Computed values

Y<sub>2</sub>C<sub>2</sub>IBr (Cm, no. 8), freestanding sheet, 1 layer thick by DFT (LDA) (remark: doubtful: it includes the strain energy of another functional's geometry) => formation energy -1.16 eV/atom